formula, symmetry, case, measured, functional, remark, result
Mo1 Se6 W2, "P-6m2, no. 187", "+1.5% (0001) biaxial strain, out-of-plane dimension fixed", -, HSE06+D3, -, conduction-band effective mass 0.61 m_e
Zn4S3Se, P-4m2, -, -, Stillinger-Weber (force field), -, B0 82 GPa
N1 Sc1 Sn1 Ti1, "P-3m1, no. 164", -, -, r²SCAN, -, B0 131 GPa
H1 K1 Se1, "P21/m, no. 11", -, -, PBE0, doubtful: it relaxed to a cell whose proportions differ from the given one's by over 8%, theoretical min. direct gap 4.374 eV; G_Hill 5.40 GPa; Young's modulus (Voigt–Reuss–Hill average) 14.15 GPa; ν_VRH 0.311; polycrystalline longitudinal sound velocity 2.810 km s⁻¹; transverse acoustic velocity vT in polycrystalline form 1.471 km s⁻¹
Nb, Im-3m, -1% uniaxial strain along [001], unstrained Nb (Im-3m): density 8.57 g/cm³ (at STP), r²SCAN, -, density 8.573 g/cm3; average distance from each atom to its closest neighbor 2.859 angstrom; minimum first-shell coordination distance d_min of Nb 2.859 angstrom; maximum distance from Nb to its first-shell neighbors 2.859 angstrom; mean transverse strain ε_trans 0.371 %
Al1 Mn1, "Pm-3m, no. 221", uniaxial [111] strain of +1.5%, -, r²SCAN, doubtful, "strain-induced change in total energy 1.711 meV/atom; uniaxial stress (+ tensile, − compressive) 3.551 GPa"
zinc blende Si0.5Ge0.5, -, uniaxial [001] strain of +2%, -, WC, -, hole effective mass mh* harmonically averaged over directions 0.138 m_e
ordered ScSe0.2S0.8, "Immm, no. 71", uniaxial [100] strain of -1.5%, -, GGA-PBEsol, -, volume per atom 17.5 A^3/atom
Co4 Sb3 Sc8 Sn1, "Cm, no. 8", -, -, PET-OMat-S (machine-learned potential), -, minimum optical phonon frequency ω_min at the Γ point (imaginary modes negative) 56.09 cm^-1
Cd4 Se5 Sn1, "I4/mmm, no. 139", uniaxial [110] strain of +1.5%, -, PET-OMat-S (machine-learned potential), -, volume per atom 24.7 A^3/atom
Bi1 S2 Tl1, "R3m, no. 160", -, Bi1 S2 Tl1 (R-3m): band gap 0.4 eV, HSE, -, theoretical min. direct gap 1.238 eV; hole effective mass mh* harmonically averaged over directions 0.391 m_e
Bi2 Sb1 Zr1, "Cmc21, no. 36", -, -, SCAN, doubtful: it includes the strain energy of another functional's geometry, formation energy per atom -0.29 eV/atom